Simulation summary

formula, symmetry, system, functional, theoretical energy gap [eV]
Zn2Ni3Ti (10-10), "P-3m1, no. 164", film 3.5 angstroms in thickness, BEEF-vdW, 0.0
TiScSi, -, "film with its surfaces parallel to the (001) planes, about 7 Å thick, orientation given in the ordered crystal's axes, with zirconium in place of the outermost scandium", r2SCAN, 0.0